{"compound": "orthorhombic Cu₅Ag(010) surface", "space_group": "Cmmm", "system": "slab thickness = 10.9 Å", "method": "LDA", "vacuum work function [eV]": 4.79}
{"compound": "SbP", "space_group": "R3m", "system": "sheet, 5 layers", "method": "TPSS", "remark": "doubtful", "vacuum work function [eV]": 3.75}
{"compound": "tetragonal Cu₂Pt₃Mo(101) surface", "space_group": "P4/mmm", "system": "slab thickness = 5.3 Å", "method": "r2SCAN+SOC", "vacuum work function [eV]": 5.24}
{"compound": "monoclinic Cr₂W₆V₃(110) surface", "space_group": "C2/m", "system": "slab thickness = 12.7 Å", "method": "N12", "vacuum work function [eV]": 4.26}
{"compound": "tetragonal Ni₂FeMn₃(110) surface", "space_group": "P4/mmm", "system": "slab thickness = 6.0 Å", "method": "PBEsol", "remark": "doubtful", "vacuum work function [eV]": 4.76}
{"compound": "V₂TiHfO₈", "system": "(100)-oriented slab, film thickness ~10 Å, plane indexed on the ordered lattice, S replacing the outermost O atoms", "method": "HSE06", "remark": "doubtful: the k-mesh, or the interpolation on it, may be too coarse", "vacuum work function [eV]": 6.37}
{"compound": "Ba6PN2", "space_group": "C2/m", "system": "(010) surface, 8.2 Å film", "method": "r2SCAN+D3(BJ)", "vacuum work function [eV]": 2.10}
{"compound": "PtInF6", "space_group": "C2/m", "system": "sheet, 2 layers", "method": "HSE06+D3(BJ)", "vacuum work function [eV]": 6.61}
{"compound": "L21 InAg₂Er(110) surface", "system": "slab thickness = 4.9 Å", "method": "r2SCAN+SOC", "vacuum work function [eV]": 3.33}
{"compound": "rhombohedral HfScN₂(11-20) surface", "space_group": "R-3m", "system": "slab thickness = 9.5 Å", "method": "r2SCAN+SOC", "vacuum work function [eV]": 2.85}
{"compound": "tetragonal AlGaHf(001) surface", "space_group": "P4/nmm", "system": "slab thickness = 20.9 Å", "method": "MVS", "vacuum work function [eV]": 4.08}
{"compound": "tetragonal PdRh₄Ta₅(101) surface", "space_group": "P4/mmm", "system": "slab thickness = 5.6 Å", "method": "PBEsol", "vacuum work function [eV]": 4.33}
{"compound": "hexagonal AlCo₃Zr₂(10-10) surface", "space_group": "P6₃/mmc", "system": "slab thickness = 8.7 Å", "method": "r2SCAN+rVV10", "vacuum work function [eV]": 3.90}
{"compound": "trigonal Co₃RhIr₂(11-20) surface", "space_group": "P3m1", "system": "slab thickness = 7.9 Å", "method": "PBEsol", "vacuum work function [eV]": 4.71}
{"compound": "tetragonal Zn₄Ag₄Au₅(110) surface", "space_group": "I4/m", "system": "slab thickness = 14.2 Å", "method": "HSE06", "vacuum work function [eV]": 3.93}
{"compound": "cubic CuAu₃(311) surface", "space_group": "Pm-3m", "system": "slab thickness = 3.6 Å", "method": "PBEsol", "vacuum work function [eV]": 4.97}